First-principles data

Within r²SCAN, Ba$_3$LaO$_4$ (space group No. 12) is found to have a r2SCAN resistivity of a square wire of width 8 nm at 300 K, including any spin-orbit correction of 58.9 uOhm cm, a Drude relaxation time at 300 K of 11.9 fs, a Ziman resistivity ρ$_e$-ph at T = 77 K (r²SCAN plus SOC correction, if any) of 4.10 uOhm cm, a plasma energy ħω_p (r2SCAN) of 3.52 eV, a temperature coefficient of the phonon-limited resistivity at 300 K (r2SCAN, with any spin-orbit correction) of 0.385 % per K and a ratio of worst-direction to best-direction resistivity in r2SCAN, after any SOC correction of 1.19.
Tm$_3$B$_5$O$_{12}$ (space group No. 53) was studied in r²SCAN, where its Debye average elastic wave velocity (v$_m$) equals 4.71 km/s, its maximum speed of sound in any direction equals 8.29 km/s, its minimum sound velocity over all directions equals 3.74 km/s, its Z$_{ac}$ (polycrystalline) equals 51.2 MRayl and its minimum lattice thermal conductivity at 300 K (Cahill model) equals 1.53 W m⁻¹ K⁻¹.
L12 Ni3Ge (space group Pm-3m) was studied in r2SCAN+rVV10, where its ΔH$_f$ equals -0.26 eV atom⁻¹. Experimentally, it has a formation enthalpy of -117 kJ/mol.
Within r2SCAN+rVV10, NaSn$_4$S$_8$ (space group No. 216) is found to have an elastic shear modulus of 13 GPa and a Young's modulus of elasticity of 36 GPa.
Within r²SCAN, Mg$_3$WN$_4$ (space group No. 31) is found to have a LTC in the direction of easiest heat flow at 300 K from the phonon Boltzmann equation at the r2SCAN level of 40.50 W m⁻¹ K⁻¹.
AcAl$_3$ (space group No. 194) was studied in r²SCAN, where its elastic shear modulus equals 38 GPa and its Young's modulus of elasticity equals 95 GPa.
La2B8O15 (space group P2/c) was studied in r²SCAN, where its ΔH$_f$ equals -2.90 eV atom⁻¹.
NdNiBi (space group F-43m) was studied in r2SCAN+rVV10 (remark: 4f levels left out), where its theoretical minimum direct band gap equals 1.09 eV.
ordered Ga$_{0.75}$Al$_{0.25}$N (space group No. 6) was studied in a calculation of effective masses (r2SCAN on HSE06's structure, without spin-orbit coupling), where its energy separation between the CBM and the opposite-spin conduction band edge equals 0.00 eV, its energy separation to the next conduction band at the CBM equals 2.38 eV, its smallest separation ΔE$_{min}$ to the next band for near-edge hole states equals 0.01 eV, its hole effective mass in the lightest direction equals 1.14 m0, its hole effective mass in the heaviest direction equals 2.08 m0 and its absolute VBM offset between spin channels equals 0.00 eV.
Within derived from AMSET without the carriers' screening of phonons (r2SCAN's bands fitted to HSE06's, with spin-orbit coupling), and from the phonons' Boltzmann equation (r2SCAN+rVV10), Cd$_5$Ga$_2$Se$_8$ (space group No. 119) is found to have a maximum n-type thermoelectric figure of merit at 600 K (κ$_L$ scaled from 300 K) of 0.129.
Within r²SCAN, ZnInAsTe (space group No. 25) (temperature: 300) is found to have a lattice thermal conductivity along the c axis at 300 K (BTE, r2SCAN) of 7.82 W m⁻¹ K⁻¹.
BaSnS$_2$ (space group No. 14) was studied in an optimally tuned hybrid (PBE-based), where its short-range HFX fraction α$_{SR}$ (tuned) equals 31.4 % and its quadratic spread of the Wannier function used to tune the functional equals 2.56 Å².
calcite-type indium orthoborate was studied in r²SCAN, where its LTC in the direction of easiest heat flow at 300 K from the phonon Boltzmann equation at the r2SCAN level equals 16.72 W m⁻¹ K⁻¹.
Y$_2$BeO$_4$ (space group No. 62) was studied in Boltzmann equation in the hybrid HSE06, where its fractional contribution of the wave-like channel to κ$_{ph}$ at T = 300 K (BTE, HSE06 force constants) equals 13.00 %, its κ$_L$,max/κ$_L$,min at 300 K (HSE06, BTE) equals 1.41, its κ$_L$ along the lowest-κ direction at 300 K (HSE06, BTE) equals 3.44 W m⁻¹ K⁻¹, its mean relative phonon linewidth at 300 K (BTE, HSE06) equals 4.30 %, its average κ$_L$ at 300 K (HSE06, BTE) equals 3.97 W m⁻¹ K⁻¹ and its orientation-averaged phonon thermal conductivity at 300 K for a crystallite size of 20 nm, calculated with the HSE06 hybrid functional equals 2.14 W m⁻¹ K⁻¹.
Within r2SCAN+U+rVV10, MoI$_3$ (molybdenum triiodide) (space group No. 193) is found to have a maximum on-site magnetic moment of 2.47 μB, a μ_0M_s of 0.00 T and an energy gain of the FM state over the most stable alternative spin configuration of -92 meV per magnetic atom.
Ag$_2$HgSiSe$_2$S$_2$ (space group No. 1) was studied in r2SCAN+rVV10, where its elastic shear modulus equals 15 GPa and its Young's modulus of elasticity equals 40 GPa.
CsAcNb2O7 (space group P4/mmm) was studied in r²SCAN, where its volume per atom equals 16.0 A^3/atom.
Within HSE06, ScV2O6 (space group Cm) is found to have a HSE06 BTE mean free path Λ$_{50}$ at 50% thermal conductivity accumulation at 300 K of 5.4 nm and a Γ$_{4ph}$/Γ$_{total}$ of heat-carrying modes (300 K, BTE, HSE06) of 16.3 %.
Within phonons alone in r2SCAN, at 300 K, Ag$_8$Cd (space group No. 139) is found to have a r2SCAN electron mean free path at 300 K, including any spin-orbit correction of 36.0 nm and a ρ$_{ph}$(300 K) from r2SCAN with any SOC correction of 2.61 uOhm cm.
GeIrO4 (space group Cmmm) was studied in r²SCAN, where its volume per atom equals 10.1 A^3/atom.
Within strained cells' levels (r2SCAN, without spin-orbit coupling), zinc-blende aluminium phosphide (space group No. 216) is found to have a deformation potential constant E$_1$ for electrons of 3.8 eV.
LuGe$_2$ (space group No. 63) was studied in r²SCAN, where its volume per atom equals 20.1 A^3/atom.
Within r²SCAN, Sr$_4$MnAs$_4$ (space group No. 137) is found to have a calculated density of 4.43 g/cm³, a decomposition energy (negative if stable) of 79 meV/atom, a cohesive energy of the solid of 3.59 eV atom⁻¹ and a DOS at the Fermi level of 0.25 per eV per atom.
MgCd$_2$Se$_3$ (space group No. 36) (temperature: 600, bands: hse06, carriers: electrons, doping: 19) was studied in phonons at Γ and the response to a field (r2SCAN+rVV10), where its relative permittivity ε$_r$ (static, AMSET input) equals 8.4 and its effective polar optical phonon energy ħω_po equals 28 meV.